formula & case & theory & remark & result \\
\hline
gallium zinc oxide (amorphous, 1 Ga per 5 Zn) & Ga atom (with a share of the trapped electrons; neighbours O at 1.84, 1.86 and 1.95 Å; nearest metal Ga at 2.41 Å; 2.73 Å from the defect) at interstitial H (charge -1; as a hydroxyl; nearest metals Ga at 2.3 Å, Zn at 2.6 Å, Zn at 2.7 Å, Ga at 2.7 Å and Ga at 3.4 Å) & r²SCAN & such values missed their lab check; a learned potential made the glass; metals trap two of the electrons, and in HSE06 such forms are almost never as stable as charge +1; the sign means little, as η is near 1 & C_Q(⁷¹Ga) -23.1 MHz; electric-field-gradient (EFG) asymmetry η 0.90 \\
indium gallium oxide (amorphous, 1 In per 2 Ga) & Ga atom (bonded to 4 O and 1 H; to 4 O without the defect; 1.78 Å from the defect) at interstitial H (charge -1; as H on metal; nearest metals Ga at 1.6 Å, Ga at 1.8 Å, Ga at 2.9 Å, Ga at 3.1 Å and In at 3.2 Å) & LAK on r2SCAN geometries & such values missed their lab check; a learned potential made the glass; usually not the lowest form at this charge; includes a lasting rearrangement of the glass; the sign means little, as η is near 1 & C_Q(⁷¹Ga) 9.5 MHz \\
gallium zinc oxide (amorphous, 1 Ga per 1 Zn) & Ga atom (bonded to 4 O; 3.14 Å from the defect) at interstitial H (charge -1; as H on metal; nearest metals Ga at 1.5 Å, Zn at 2.1 Å, Ga at 2.7 Å, Zn at 2.9 Å and Ga at 3.1 Å) & r²SCAN & such values missed their lab check; a learned potential made the glass; usually not the lowest form at this charge; includes a lasting rearrangement of the glass & C_Q(⁷¹Ga) -11.5 MHz; electric-field-gradient (EFG) asymmetry η 0.43 \\
amorphous mixed oxide of indium, gallium and zinc in the atomic proportions 2:3:1 & Ga atom (neighbours O at 1.84, 1.85 and 1.85 Å; H at 1.61 Å; nearest metal Ga at 3.08 Å; 1.61 Å from the defect) at an O vacancy holding two H (charge 0; as two H on metals; the missing O was bonded to 1 In and 2 Ga; nearest metals Ga at 1.8 Å, In at 2.2 Å, Ga at 2.4 Å, Ga at 3.4 Å and Ga at 3.8 Å) & r²SCAN & such values missed their lab check; a learned potential made the glass & C_Q(⁷¹Ga) 7.1 MHz; electric-field-gradient (EFG) asymmetry η 0.37 \\
amorphous mixed oxide of indium, gallium and zinc in the atomic proportions 1:2:1 & Ga atom (bonded to 4 O at 1.82 to 1.88 Å) (the higher in coupling of 2 such), defect-free, melt-quenched sample 7 & r2SCAN with semicore states & such values missed their lab check; a learned potential made the glass & C_Q(⁷¹Ga) 19.6 MHz \\
amorphous Ga-Zn oxide (Ga:Zn = 1:2) & Ga atom (bonded to 4 O; 2.40 Å from the defect) at interstitial H (charge +1; as a hydroxyl; nearest metals Zn at 2.4 Å, Ga at 2.4 Å, Zn at 2.5 Å, Zn at 2.7 Å and Ga at 2.9 Å) & LAK on r2SCAN geometries & such values missed their lab check; a learned potential made the glass & C_Q(⁷¹Ga) -21.7 MHz \\
gallium zinc oxide (amorphous, 2 Ga per 1 Zn) & Ga atom (bonded to 4 O and 1 H; to 5 O without the defect; 1.76 Å from the defect) at an O vacancy holding two H (charge +2; as one H on metal and a hydroxyl; the missing O was bonded to 2 Ga and 2 Zn; nearest metals Ga at 1.9 Å, Zn at 1.9 Å, Ga at 2.4 Å, Zn at 2.5 Å and Zn at 3.3 Å) & r²SCAN & such values missed their lab check; a learned potential made the glass; the sign means little, as η is near 1 & C_Q(⁷¹Ga) -17.3 MHz; electric-field-gradient (EFG) asymmetry η 0.91 \\
amorphous In-Ga-Zn oxide (In:Ga:Zn = 1:4:1) & Ga atom (bonded to 4 O; 3.48 Å from the defect) at an O vacancy holding one H (charge +1; as H on metal; the missing O was bonded to 3 Ga; nearest metals Ga at 1.7 Å, Ga at 1.9 Å, Ga at 2.4 Å, Ga at 3.6 Å and Ga at 3.8 Å) & LAK on r2SCAN geometries & such values missed their lab check; a learned potential made the glass & C_Q(⁷¹Ga) -16.4 MHz \\
amorphous In-Ga oxide (In:Ga = 1:5) & Ga atom (bonded to 5 O; 2.65 Å from the defect) at interstitial H (charge -1; as a hydroxyl; nearest metals Ga at 2.2 Å, Ga at 2.3 Å, Ga at 2.3 Å, Ga at 2.6 Å and Ga at 2.7 Å) & HSE06 on r2SCAN geometries & such values missed their lab check; a learned potential made the glass; metals trap two of the electrons, and in HSE06 such forms are almost never as stable as charge +1; includes a lasting rearrangement of the glass & C_Q(⁷¹Ga) -14.7 MHz \\
Ga2O3 in the amorphous state & Ga atom (bonded to 5 O at 1.86 to 2.13 Å), defect-free, melt-quenched sample 7 & LAK on r2SCAN geometries & such values missed their lab check; a learned potential made the glass & C_Q(⁷¹Ga) 12.1 MHz \\
amorphous mixed oxide of indium, gallium and zinc in the atomic proportions 2:1:3 & Ga atom (bonded to 4 O; 3.68 Å from the defect) at an O vacancy holding two H (charge +2; as one H on metal and a hydroxyl; the missing O was bonded to 2 In and 2 Zn; nearest metals In at 2.1 Å, In at 2.2 Å, Zn at 2.6 Å, Zn at 3.1 Å and Zn at 3.2 Å) & r²SCAN & such values missed their lab check; a learned potential made the glass & C_Q(⁷¹Ga) -9.3 MHz; electric-field-gradient (EFG) asymmetry η 0.76 \\
amorphous mixed oxide of indium, gallium and zinc in the atomic proportions 3:1:1 & Ga atom (bonded to 4 O; 3.75 Å from the defect) at an O vacancy (charge +2; the missing O was bonded to 3 In and 1 Zn; nearest metals Zn at 2.1 Å, In at 2.3 Å, In at 2.4 Å, In at 2.6 Å and Ga at 3.8 Å) & r²SCAN & such values missed their lab check; a learned potential made the glass & C_Q(⁷¹Ga) 30.8 MHz; electric-field-gradient (EFG) asymmetry η 0.37 \\